We ran HISS on a Si dangling bond (backed by two Si and one Ge, a centre of the Pb family) with Al in place of the Si near the interface of SiO₂ on pseudomorphic Si₀.₇₅Ge₀.₂₅(001) with the in-plane lattice constant of Si (z = 0.9 Å into Si₀.₇₅Ge₀.₂₅, with z = 0 at interface 1) (remark: one site in one model; shallow levels aren't counted) and found that its stable charge from the valence band maximum to the conduction band minimum of Si₀.₇₅Ge₀.₂₅ is 0.00 e.